Simulation summary

| compound | space group | functional | result |
|---|---|---|---|
| CaSb2O4 | No. 12 | r2SCAN+rVV10 | C11 49.8 GPa; C12 12.5 GPa; C13 8.2 GPa; C22 155 GPa; C23 25.6 GPa; C33 50.9 GPa |
| Rh4La2Li2B | No. 139 | r2SCAN | B NQCC (absolute value) 1.81 MHz; frequency of the uppermost B NQR line 0.903 MHz |
| TeOF2 | No. 4 | r2SCAN | modulus of elasticity in shear 13.8 GPa; Young's modulus of elasticity 34.0 GPa; Poisson's coefficient ν 0.23; calculated density 4.91 g cm⁻³; modulus of hydrostatic compression 20.7 GPa; universal anisotropy index A^U 4.0 |
| OsLa6Cl10 | No. 2 | r2SCAN+rVV10 | electron DOS effective mass 4.8 m₀; effective density of states in the conduction band at room temperature 2.6e+20 per cm³; ΔE to next CB 0.52 eV; hole effective mass 5.7 m₀; mh* (DOS) 7.6 m₀; VB effective density of states at room temperature 5.3e+20 per cm³ |
| YSeF | No. 129 | r2SCAN | ab-plane hole mass 0.41 m₀; effective mass of holes in the c direction 8.3 m₀ |
| Ba2SrMoO6 | P21/c | r2SCAN | m* of holes at 14° from the c-axis 3.2 m₀; m* of holes at 14° from the normal to (100) 9.1 m₀; b-axis hole effective mass 9.4 m₀ |
| Sr3Mg2In4 | C2/m | r2SCAN | reflectivity for light of wavelength 450 nm 53 %; reflectivity for light of wavelength 550 nm 55 %; reflectivity for light of wavelength 633 nm 57 %; reflectivity for light of wavelength 650 nm 57 % |
| MnBaAsO6 | No. 149 | r2SCAN+U | saturation magnetisation μ_0M_s 0.19 T; degree of spin polarisation at the Fermi energy 100 % |
| Ga4La | No. 74 | r2SCAN | perceptual lightness L* 88; CIE a* -1; b* 3; metric chroma C*ab 3 |
| In2SbP | No. 115 | r2SCAN+rVV10 | distance to the convex hull 51 meV atom⁻¹; atomization energy per atom 3.13 eV atom⁻¹; calculated density 5.32 g cm⁻³; formation energy per atom including spin-orbit coupling -0.228 eV atom⁻¹ |
| CsKReF6 | P-31c | r2SCAN | absolute local spin moment on Re including SOC 1.46 μB; net spin moment with SOC 2.94 μB per formula unit |
| In2Bi4S9 | No. 165 | HSE06 | theoretical band gap 1.3 eV |
| Sn4In2Ba | No. 65 | r2SCAN | avg. Bader charge (Ba) 1.32 e; avg. Bader charge (In) -0.08 e; avg. Bader charge (Sn) -0.29 e |
| Mn3Pd4Al | I4/mmm | r2SCAN | unscreened free-electron (Drude) plasma energy 3.99 eV; plasmonic quality factor −ε1/ε2 at 633 nm 0.04; solar absorptivity of the opaque material 41 %; daylight transmission at 10 nm thickness 21 %; spectral extent of optical hyperbolicity 0.00 eV; average interband dielectric loss factor ε″ over the 800–2500 nm band 37 |
| KNbOCl4 | C2 | r2SCAN+rVV10 | per-atom electron population of the occupied K(3p) states 6.0; occupied K 3p band center relative to the valence band maximum -11.18 eV; per-atom electron population of the occupied Nb(4d) states 2.8; occupied Nb 4d band center relative to the valence band maximum -2.91 eV; per-atom electron population of the occupied O(2p) states 4.7; occupied O 2p band center relative to the valence band maximum -2.60 eV |
| MnCu2Se4 | No. 74 | r2SCAN | D(EF) 0.48 per eV per atom |